Simulation summary

Compound  Space group  Case  Functional  Change in total magnetic moment of the cell on adding one Cu atom [Bohr magnetons]
Ni₇Pt₃  Pmm2, No. 25  Cu at an interstitial site  r2SCAN  0.57